Simulation summary

Formula & Space group & Case & Functional & Remark & E$_a$ for diffusion, equilibrium c$_v$, vs. bulk Al [eV] \\
\hline
Ti2AlC & P63/mmc & Ca migration by the vacancy mechanism, on Al's site, paired with a vacancy of Al & RPBE on r²SCAN geometries & the same calculation in r2SCAN missed its lab check; a structure wasn't relaxed in its final electronic state; diffusion in real samples may be far faster & 3.53 \\